HfZrO4 [Pc], C on O's site, polar orthorhombic phase, Hf and Zr in alternate (001) planes, charge -2, on the O site with 2 Hf at 2.12 to 2.24 Å and 2 Zr at 2.15 to 2.26 Å; DFT-r2SCAN (remark: such values missed their lab check); initial-state O 1s binding-energy shift from the perfect crystal (one atom 3.4 Å from the defect's centre) -0.31 eV; initial-state O 1s binding-energy shift from the perfect crystal (one atom 3.6 Å from the defect's centre, the lower in value of 2 sorts there) -0.34 eV; initial-state O 1s binding-energy shift from the perfect crystal (one atom 3.6 Å from the defect's centre, the higher in value of 2 sorts there) -0.23 eV; initial-state O 1s binding-energy shift from the perfect crystal (one atom 3.7 Å from the defect's centre) -0.42 eV; initial-state O 1s binding-energy shift from the perfect crystal (one atom 4.2 Å from the defect's centre) -0.44 eV; initial-state O 1s binding-energy shift from the perfect crystal (one atom 4.3 Å from the defect's centre) -0.43 eV
monoclinic InGaZnO₄ [P2/m], (Hf_In–V_In) defect complex, defect of net charge -2 at the In position 2.15–2.21 Å from 6 O atoms and the In position 2.17–2.23 Å from 6 O atoms, row-wise Ga/Zn order; DFT-r2SCAN (remark: such values missed their lab check); initial-state O 1s binding-energy shift from the perfect crystal (one atom 1.5 Å from the defect's centre) -1.17 eV; initial-state O 1s binding-energy shift from the perfect crystal (one atom 1.6 Å from the defect's centre) -1.00 eV; initial-state O 1s binding-energy shift from the perfect crystal (one atom 2.7 Å from the defect's centre) -0.46 eV; initial-state O 1s binding-energy shift from the perfect crystal (one atom 2.8 Å from the defect's centre) -0.49 eV; initial-state O 1s binding-energy shift from the perfect crystal (one atom 2.9 Å from the defect's centre) -1.36 eV; initial-state O 1s binding-energy shift from the perfect crystal (one atom 3.0 Å from the defect's centre) -1.38 eV
α-quartz SiO₂ [P3₂21], (V_O–V_Si) defect complex, q = 0; DFT-r2SCAN (remark: such values missed their lab check; the pair came apart as it relaxed); initial-state O 1s binding-energy shift from the perfect crystal (one atom 3.2 Å from the defect's centre) 0.04 eV; initial-state O 1s binding-energy shift from the perfect crystal (one atom 3.6 Å from the defect's centre) -0.09 eV; initial-state O 1s binding-energy shift from the perfect crystal (one atom 3.7 Å from the defect's centre) 0.27 eV; initial-state O 1s binding-energy shift from the perfect crystal (one atom 5.0 Å from the defect's centre) 0.02 eV; initial-state O 1s binding-energy shift from the perfect crystal (one atom 5.1 Å from the defect's centre, the lower in value of 2 sorts there) -0.08 eV; initial-state O 1s binding-energy shift from the perfect crystal (one atom 5.1 Å from the defect's centre, the higher in value of 2 sorts there) 0.14 eV
monoclinic HfO2 [P21/c], interstitial N next to interstitial N, charge 0; DFT-r2SCAN (remark: such values missed their lab check); initial-state O 1s binding-energy shift from the perfect crystal (one atom 2.2 Å from the defect's centre) 0.00 eV; initial-state O 1s binding-energy shift from the perfect crystal (one atom 2.3 Å from the defect's centre) 0.01 eV; initial-state O 1s binding-energy shift from the perfect crystal (one atom 2.4 Å from the defect's centre) -0.11 eV; initial-state O 1s binding-energy shift from the perfect crystal (one atom 2.5 Å from the defect's centre) -0.08 eV; initial-state O 1s binding-energy shift from the perfect crystal (one atom 2.7 Å from the defect's centre) 0.00 eV; initial-state O 1s binding-energy shift from the perfect crystal (one atom 2.8 Å from the defect's centre, the lower in value of 2 sorts there) -0.13 eV
m-ZrO₂, point defect Ir_Zr, q = -1; DFT-r2SCAN (remark: such values missed their lab check); initial-state O 1s binding-energy shift from the perfect crystal (one atom 2.9 Å from the defect's centre) -0.82 eV; initial-state O 1s binding-energy shift from the perfect crystal (one atom 3.4 Å from the defect's centre) -0.13 eV; initial-state O 1s binding-energy shift from the perfect crystal (one atom 3.7 Å from the defect's centre) -0.13 eV; initial-state O 1s binding-energy shift from the perfect crystal (one atom 5.4 Å from the defect's centre) -0.25 eV; initial-state O 1s binding-energy shift from the perfect crystal (one atom 5.5 Å from the defect's centre) -0.24 eV
β-Ga2O3 [C2/m], interstitial C, charge 0, on the O site with 3 Ga at 1.84 to 1.94 Å; DFT-r2SCAN (remark: such values missed their lab check); initial-state O 1s binding-energy shift from the perfect crystal (one atom 1.3 Å from the defect's centre) 1.35 eV; initial-state O 1s binding-energy shift from the perfect crystal (mean over 2 atoms 2.8 Å from the defect's centre, the 3rd highest in value of 3 sorts there) -0.14 eV; initial-state O 1s binding-energy shift from the perfect crystal (one atom 2.8 Å from the defect's centre, the 2nd highest in value of 3 sorts there) -0.01 eV; initial-state O 1s binding-energy shift from the perfect crystal (one atom 2.8 Å from the defect's centre, the highest in value of 3 sorts there) 0.18 eV; initial-state O 1s binding-energy shift from the perfect crystal (one atom 2.9 Å from the defect's centre) -0.06 eV; initial-state O 1s binding-energy shift from the perfect crystal (one atom 3.0 Å from the defect's centre, the lower in value of 2 sorts there) 0.03 eV
α-Al2O3 [R-3c], interstitial Mo, charge 0; DFT-r2SCAN (remark: such values missed their lab check); initial-state O 1s binding-energy shift from the perfect crystal (mean over 6 atoms 2.2 Å from the defect's centre) 0.06 eV; initial-state O 1s binding-energy shift from the perfect crystal (one atom 3.3 Å from the defect's centre) -0.02 eV; initial-state O 1s binding-energy shift from the perfect crystal (mean over 6 atoms 3.6 Å from the defect's centre) 0.34 eV
rutile SnO₂ [P4₂/mnm], (F_O–In_Sn) defect complex, q = 0; DFT-r2SCAN (remark: such values missed their lab check); initial-state O 1s binding-energy shift from the perfect crystal (one atom 2.1 Å from the defect's centre) -0.10 eV; initial-state O 1s binding-energy shift from the perfect crystal (mean over 2 atoms 2.3 Å from the defect's centre) -0.31 eV; initial-state O 1s binding-energy shift from the perfect crystal (one atom 2.6 Å from the defect's centre) -0.46 eV; initial-state O 1s binding-energy shift from the perfect crystal (mean over 2 atoms 3.1 Å from the defect's centre) 0.17 eV; initial-state O 1s binding-energy shift from the perfect crystal (one atom 3.2 Å from the defect's centre, the lower in value of 2 sorts there) -0.46 eV; initial-state O 1s binding-energy shift from the perfect crystal (mean over 2 atoms 3.2 Å from the defect's centre, the higher in value of 2 sorts there) 0.09 eV